Simulation summary

Formula	Symmetry	Theory	ΔE<sub>f</sub> [eV per atom]
Se<sub>2</sub>Te	P4<sub>1</sub>2<sub>1</sub>2	OFR2	0.10